compound  space group  method  result
CuNbS3  Pnma, no. 62  r2SCAN meta-GGA  incompressibility 23 GPa
Pm2Pd6B  P4/mmm, no. 123  r2SCAN meta-GGA  calculated density 10.26 g/cc; signed distance to the hull of all other phases (positive above) 18 meV/atom; density of states at the Fermi level 0.43 per eV per atom
AlBS3  P61  HSEsol  magnetic moment per atom 0.00 Bohr magnetons per atom
MgAl2P2  R-3m, no. 166  r2SCAN meta-GGA  magnetic moment per atom 0.00 Bohr magnetons per atom
MgRuF6  R-3, no. 148  r2SCAN meta-GGA  magnetic moment per atom 0.25 Bohr magnetons per atom
NbFeCoZn  F-43m, no. 216  r2SCAN meta-GGA  calculated density 8.57 g/cc; cohesion energy 4.38 eV/atom; density of states at the Fermi level 0.45 per eV per atom
KNiO2  C2/m  r2SCAN+U  formation enthalpy -1.21 eV/atom
Pd3Sb  I4/mmm  r2SCAN, harmonic  lowest Γ-point optical phonon frequency (r2SCAN, negative if imaginary) 66 cm-1; ω_max(Γ) (r2SCAN, no LO-TO splitting) 189 cm-1; r2SCAN frequency of the softest cell-doubling mode (imaginary shown as negative) -56 cm-1; frequency of the most unstable phonon mode from r2SCAN (negative, or 0 if all modes are stable) -56 cm-1; maximum phonon frequency (r2SCAN) 208 cm-1